Computed values

We ran rev-vdW-DF2 on NbTaK2O6 (space group R3m, rhombohedral) and found that its calculated VBM–CBM gap is 1.95 eV. In experiments on KTa0.5Nb0.5O3 (alloy), the band gap is 3.6 eV.

We ran PET-OMat-S (machine-learned potential) on CuAu-I ordered GaInAs2 (space group P-4m2) (-1% biaxial strain in the (001) plane) and found that its lowest zone-center optical phonon frequency (negative if imaginary) is 51.34 cm-1.

When MnSO4 (space group Cmcm, orthorhombic) (AFM, alternating (001) planes) is calculated with r2SCAN, the calculated smallest direct gap is 3.755 eV.

We ran r2SCAN on Al2Ga4P3As3 (space group P3m1, trigonal) and found that its atomic volume is 21.5 A^3/atom.

We ran optB88-vdW on Co2NiSi6 (space group P-3m1) and found that its electronic density of states near the Fermi level (within about 0.2 eV) is 0.227 states/eV per atom.

When tetragonal WO3 (space group P4/nmm, tetragonal) is calculated with PBE, the formation energy is -2.17 eV/atom. In the lab, WO3 (P21/c) shows a formation enthalpy of -201.45 kcal/mol (298 K, yellow form).

When ZrTaC2 (space group Pmm2) (-0.75% biaxial strain in the (001) plane) is calculated with SevenNet-l3i5 (machine-learned potential), the atomic volume is 12.0 A^3/atom.

We ran LDA on ordered Na0.5K1.5S (space group Fd-3m, cubic) (cell parameters taken from NaAg3S2) and found that its lowest zone-center optical phonon frequency (negative if imaginary) is 37.78 cm-1 and its refractive index difference ne − no is 0.000.